{"compound": "a-SiO2 (4.1 OH/nm²)", "system": "reaction Ru(tmm)(CO)3 → Ru(tmm)(CO)2* + CO (Ru(tmm)(CO)3 = tricarbonyl(trimethylenemethane)ruthenium) at a full inhibitor layer of pivalic acid (bound by tBuCOOH + OH* → C5H9O2* + H2O; 2.8 per nm²), less one molecule per cell,, 1.45 nm² cell, gas at 10 Pa", "method": "transition-state theory on ωB97M-V//r²SCAN+rVV10", "remark": "not checked against measurements; one patch of a glass that a learned potential made; the slab has a lower form; with estimated vibrations", "common logarithm of the net per-site reaction rate in s⁻¹ at 150 °C, competition from other reactions ignored": -13.1, "common logarithm of the net per-site reaction rate in s⁻¹ at 250 °C, competition from other reactions ignored": -10.9, "common logarithm of the net per-site reaction rate in s⁻¹ at 350 °C, competition from other reactions ignored": -9.4}
{"compound": "amorphous Si3N4 with 4.3 NH2 and 4.3 NH per 100 Å² of surface", "system": "reaction Ru(tmm)(CO)3 → Ru(tmm)(CO)2* + CO (Ru(tmm)(CO)3 = tricarbonyl(trimethylenemethane)ruthenium) at a full inhibitor layer of trichloro(propyl)silane (bound by Si(nPr)Cl3 + H* → SiC3H7Cl2* + HCl; 2.6 per nm²), 1.16 nm² cell, gas at 10 Pa", "method": "transition-state theory on ωB97M-V//r²SCAN+rVV10", "remark": "not checked against measurements; a higher saddle may lie on the way; from a constrained structure, not a true saddle; its edge-sharing tetrahedra may be unusually reactive; one patch of a glass that a learned potential made; the slab has a lower form; with estimated vibrations", "common logarithm of the net per-site reaction rate in s⁻¹ at 150 °C, competition from other reactions ignored": -19.2, "common logarithm of the net per-site reaction rate in s⁻¹ at 250 °C, competition from other reactions ignored": -15.6, "common logarithm of the net per-site reaction rate in s⁻¹ at 350 °C, competition from other reactions ignored": -13.1}
{"compound": "clean (111) surface of platinum", "system": "reaction Ru(tmm)(CO)3 → Ru(tmm)(CO)2* + CO* (Ru(tmm)(CO)3 = tricarbonyl(trimethylenemethane)ruthenium) at a full inhibitor layer of trimethoxy(propyl)silane (bound by Si(nPr)(OMe)3 → SiC6H15O3* + ½ H2; 1.8 per nm²), 1.67 nm² cell, gas at 10 Pa", "method": "transition-state theory on rev-vdW-DF2//r²SCAN+rVV10", "remark": "not checked against measurements; from a constrained structure, not a true saddle; the inhibitors move aside, over an unknown barrier; the product can fall back, so it assumes a further step that takes 1 s; the top may be a constrained point on the way into the layer; with estimated vibrations", "common logarithm of the net per-site reaction rate in s⁻¹ at 150 °C, competition from other reactions ignored": -9.4, "common logarithm of the net per-site reaction rate in s⁻¹ at 250 °C, competition from other reactions ignored": -10.2, "common logarithm of the net per-site reaction rate in s⁻¹ at 350 °C, competition from other reactions ignored": -10.7}
{"compound": "TiN(100) (clean surface)", "system": "reaction phenol → C6H5O* + H* (by C-H scission, with the H going to the surface's N), 1.16 nm² cell, gas at 10 Pa", "method": "transition-state theory on optB88-vdW//r²SCAN+rVV10", "remark": "r2SCAN+rVV10 missed its lab check on sticking probabilities; the product can fall back, so it assumes a further step that takes 1 s; with estimated vibrations", "common logarithm of the net per-site reaction rate in s⁻¹ at 150 °C, competition from other reactions ignored": -15.2, "common logarithm of the net per-site reaction rate in s⁻¹ at 250 °C, competition from other reactions ignored": -14.9, "common logarithm of the net per-site reaction rate in s⁻¹ at 350 °C, competition from other reactions ignored": -14.7, "common logarithm of the net per-site reaction rate in s⁻¹ at 450 °C, competition from other reactions ignored": -14.5}
{"compound": "Cu2O(100) with 5.6 bridging OH per nm² (a model of copper's native oxide)", "system": "reaction Hf(NMe2)4 → Hf(NMe2)3* + NMe2* (Hf(NMe2)4 = tetrakis(dimethylamido)hafnium) at a full inhibitor layer of bis(dimethylamino)dimethylsilane (bound by SiMe2(NMe2)2 + H* → SiC4H12N* + C2H7N; 1.4 per nm²), less one molecule per cell,, 1.43 nm² cell, gas at 10 Pa", "method": "transition-state theory on HSE06-D3(BJ)//r²SCAN+rVV10", "remark": "not checked against measurements; from a constrained structure, not a true saddle; in the adsorbed product the ligand only bridges to the surface; the product can fall back, so it assumes a further step that takes 1 s; with estimated vibrations", "common logarithm of the net per-site reaction rate in s⁻¹ at 150 °C, competition from other reactions ignored": -1.9, "common logarithm of the net per-site reaction rate in s⁻¹ at 250 °C, competition from other reactions ignored": -4.8, "common logarithm of the net per-site reaction rate in s⁻¹ at 350 °C, competition from other reactions ignored": -7.0}
{"compound": "a-Al2O3 (7.2 OH/nm²)", "system": "reaction O-H* + MoCl5 → O-MoCl4* + HCl at a full inhibitor layer of butylphosphonic acid (bound by BuPO3H2 + OH* → PC4H10O3* + H2O; 5.4 per nm²), 1.11 nm² cell, gas at 10 Pa", "method": "transition-state theory on r²SCAN+rVV10", "remark": "not checked against measurements; from a constrained structure, not a true saddle; one patch of a glass that a learned potential made; the final products' energy is unknown; the reference layer relaxed to a lower form; the slab has a lower form; with estimated vibrations", "common logarithm of the net per-site reaction rate in s⁻¹ at 250 °C, competition from other reactions ignored": -88.9, "common logarithm of the net per-site reaction rate in s⁻¹ at 400 °C, competition from other reactions ignored": -69.6, "common logarithm of the net per-site reaction rate in s⁻¹ at 550 °C, competition from other reactions ignored": -57.4}
{"compound": "amorphous MoO3 with 4.1 × 10¹⁴ OH/cm² (model of Mo native oxide)", "system": "reaction O-H* + Hf(NMe2)4 → O-Hf(NMe2)3* + HNMe2 (Hf(NMe2)4 = tetrakis(dimethylamido)hafnium) at a full inhibitor layer of aniline (bound by aniline + OH* → C6H6N* + H2O; 2.7 per nm²), less one molecule per cell,, 1.46 nm² cell, gas at 10 Pa", "method": "transition-state theory on optB88-vdW//r²SCAN+rVV10", "remark": "not checked against measurements; from a constrained structure, not a true saddle; one patch of a glass that a learned potential made; the true top may be higher; with estimated vibrations", "common logarithm of the net per-site reaction rate in s⁻¹ at 150 °C, competition from other reactions ignored": 4.1, "common logarithm of the net per-site reaction rate in s⁻¹ at 250 °C, competition from other reactions ignored": 4.1, "common logarithm of the net per-site reaction rate in s⁻¹ at 350 °C, competition from other reactions ignored": 4.0}
{"compound": "bare Cu(111)", "system": "reaction [CH3S]* + HfCp(NMe2)3 → NMe2* + [CH3S]Hf(C5H5)(NMe2)2 (HfCp(NMe2)3 = (cyclopentadienyl)tris(dimethylamido)hafnium) at a full inhibitor layer of methanethiol (bound by MeSH → CH3S* + ½ H2; 6.1 per nm²), less one molecule per cell,, 1.48 nm² cell, gas at 10 Pa", "method": "transition-state theory on optB88-vdW//r²SCAN+rVV10", "remark": "not checked against measurements; with estimated vibrations", "common logarithm of the net per-site reaction rate in s⁻¹ at 150 °C, competition from other reactions ignored": -11.4, "common logarithm of the net per-site reaction rate in s⁻¹ at 250 °C, competition from other reactions ignored": -9.0, "common logarithm of the net per-site reaction rate in s⁻¹ at 350 °C, competition from other reactions ignored": -7.7}
{"compound": "Si(100)-(2×1):H with one H per dimer atom", "system": "reaction Si-H* + Ru(cymene)(chd) → Si-Ru(cymene)(chd·H)* (Ru(cymene)(chd) = (1,3-cyclohexadiene)(p-cymene)ruthenium), 1.18 nm² cell, gas at 10 Pa", "method": "transition-state theory on HSE06-D3(BJ)//r²SCAN+rVV10", "remark": "r2SCAN+rVV10 missed its lab check on sticking probabilities; a lower path may exist; crowded by its periodic images; the path runs on past a lower product; the product can fall back, so it assumes a further step that takes 1 s; the saddle covers only part of the step; with estimated vibrations", "common logarithm of the net per-site reaction rate in s⁻¹ at 150 °C, competition from other reactions ignored": -10.2, "common logarithm of the net per-site reaction rate in s⁻¹ at 250 °C, competition from other reactions ignored": -8.4, "common logarithm of the net per-site reaction rate in s⁻¹ at 350 °C, competition from other reactions ignored": -7.3, "common logarithm of the net per-site reaction rate in s⁻¹ at 450 °C, competition from other reactions ignored": -7.5}
{"compound": "clean (110) surface of tungsten", "system": "reaction Mo(cht)(CO)3 → C10H7MoO3* + H* (by C-H scission; Mo(cht)(CO)3 = tricarbonyl(cycloheptatriene)molybdenum) at a full inhibitor layer of acetic acid (bound by AcOH → C2H3O2* + ½ H2; 7.4 per nm²), less one molecule per cell,, 1.48 nm² cell, gas at 10 Pa", "method": "transition-state theory on rev-vdW-DF2//r²SCAN+rVV10", "remark": "not checked against measurements; a lower path may exist; a product has no bond to the surface, and might desorb; with estimated vibrations", "common logarithm of the net per-site reaction rate in s⁻¹ at 150 °C, competition from other reactions ignored": -35.9, "common logarithm of the net per-site reaction rate in s⁻¹ at 250 °C, competition from other reactions ignored": -29.9, "common logarithm of the net per-site reaction rate in s⁻¹ at 350 °C, competition from other reactions ignored": -25.8}
{"compound": "bare Ru(10-10)", "system": "reaction MoO2Cl2 → MoOCl2* + O*, 0.92 nm² cell, gas at 10 Pa", "method": "transition-state theory on rev-vdW-DF2//r²SCAN+rVV10", "remark": "this method missed its lab check on sticking probabilities; a higher saddle may lie on the way; its electronic state is in doubt; r2SCAN+rVV10's magnetism here may be an artefact; the product can fall back, so it assumes a further step that takes 1 s; with estimated vibrations", "common logarithm of the net per-site reaction rate in s⁻¹ at 150 °C, competition from other reactions ignored": -5.3, "common logarithm of the net per-site reaction rate in s⁻¹ at 250 °C, competition from other reactions ignored": -4.3, "common logarithm of the net per-site reaction rate in s⁻¹ at 350 °C, competition from other reactions ignored": -3.5, "common logarithm of the net per-site reaction rate in s⁻¹ at 450 °C, competition from other reactions ignored": -3.0}
{"compound": "a-HfO2 (6.7 OH/nm²)", "system": "reaction O-H* + Hf(NEtMe)4 → O-Hf(NEtMe)3* + HNEtMe (Hf(NEtMe)4 = tetrakis(ethylmethylamido)hafnium) at a full inhibitor layer of trimethoxy(propyl)silane (bound by Si(nPr)(OMe)3 + H* → SiC5H13O2* + CH4O; 2.5 per nm²), 1.19 nm² cell, gas at 10 Pa", "method": "transition-state theory on rev-vdW-DF2//r²SCAN+rVV10", "remark": "not checked against measurements; from a constrained structure, not a true saddle; one patch of a glass that a learned potential made; the final products' energy is unknown; with estimated vibrations", "common logarithm of the net per-site reaction rate in s⁻¹ at 150 °C, competition from other reactions ignored": -48.9, "common logarithm of the net per-site reaction rate in s⁻¹ at 250 °C, competition from other reactions ignored": -41.0, "common logarithm of the net per-site reaction rate in s⁻¹ at 350 °C, competition from other reactions ignored": -35.6}
{"compound": "clean Ge(100)-p(2×2) with buckled dimers", "system": "reaction SiHCl3 → SiHCl2* + Cl*, 1.28 nm² cell, gas at 10 Pa", "method": "transition-state theory on rev-vdW-DF2//r²SCAN+rVV10", "remark": "this method missed its lab check on sticking probabilities; a lower path may exist; the product can fall back, so it assumes a further step that takes 1 s", "common logarithm of the net per-site reaction rate in s⁻¹ at 150 °C, competition from other reactions ignored": -1.0, "common logarithm of the net per-site reaction rate in s⁻¹ at 250 °C, competition from other reactions ignored": -0.8, "common logarithm of the net per-site reaction rate in s⁻¹ at 350 °C, competition from other reactions ignored": -1.6, "common logarithm of the net per-site reaction rate in s⁻¹ at 450 °C, competition from other reactions ignored": -3.0}
{"compound": "clean (110) surface of molybdenum", "system": "reaction Mo(NtBu)2(NMe2)2 → Mo(NtBu)(NMe2)2* + NtBu* (Mo(NtBu)2(NMe2)2 = bis(tert-butylimido)bis(dimethylamido)molybdenum) at a full inhibitor layer of butanal (bound by butanal → C4H7O* + ½ H2; 5.9 per nm²), less one molecule per cell,, 1.54 nm² cell, gas at 10 Pa", "method": "transition-state theory on rev-vdW-DF2//r²SCAN+rVV10", "remark": "not checked against measurements; a structure isn't fully relaxed; a surface atom is drawn up, over an unknown barrier; from a constrained structure, not a true saddle; its electronic state is in doubt; the final products' energy is unknown; with estimated vibrations", "common logarithm of the net per-site reaction rate in s⁻¹ at 150 °C, competition from other reactions ignored": -80.0, "common logarithm of the net per-site reaction rate in s⁻¹ at 250 °C, competition from other reactions ignored": -65.9, "common logarithm of the net per-site reaction rate in s⁻¹ at 350 °C, competition from other reactions ignored": -56.3}
{"compound": "amorphous Ta2O5 with 4.7 OH per nm²", "system": "reaction O-H* + MoCl5 → O-MoCl4* + HCl at a full inhibitor layer of acetylacetone (enol) (bound by Hacac + OH* → C5H7O2* + H2O; 3.1 per nm²), less one molecule per cell,, 1.27 nm² cell, gas at 10 Pa", "method": "transition-state theory on rev-vdW-DF2//r²SCAN+rVV10", "remark": "not checked against measurements; one patch of a glass that a learned potential made; the slab has a lower form; with estimated vibrations", "common logarithm of the net per-site reaction rate in s⁻¹ at 250 °C, competition from other reactions ignored": 4.1, "common logarithm of the net per-site reaction rate in s⁻¹ at 400 °C, competition from other reactions ignored": 3.9, "common logarithm of the net per-site reaction rate in s⁻¹ at 550 °C, competition from other reactions ignored": 3.5}
{"compound": "bare C54 TiSi2(001) surface", "system": "reaction MoO2Cl2 → MoO2Cl* + Cl* at a full inhibitor layer of aniline (bound by aniline → C6H6N* + H*; 4.5 per nm²), 1.57 nm² cell, gas at 10 Pa", "method": "transition-state theory on optB88-vdW//r²SCAN+rVV10", "remark": "not checked against measurements; from a constrained structure, not a true saddle; other bonds change too; the product can fall back, so it assumes a further step that takes 1 s; the slab has a lower form; the top may be a constrained point on the way into the layer; with estimated vibrations", "common logarithm of the net per-site reaction rate in s⁻¹ at 250 °C, competition from other reactions ignored": -7.2, "common logarithm of the net per-site reaction rate in s⁻¹ at 400 °C, competition from other reactions ignored": -8.7, "common logarithm of the net per-site reaction rate in s⁻¹ at 550 °C, competition from other reactions ignored": -9.7}